compound	symmetry	method	result
γ-antimony(III) oxide	-	r2SCAN	average Bader charge of Sb 1.96 e; average Bader charge of O -1.30 e
YHfAu6	Pmm2	r2SCAN	second-order elastic constant C44 54.0 GPa; second-order elastic constant C55 30.8 GPa; second-order elastic constant C66 35.0 GPa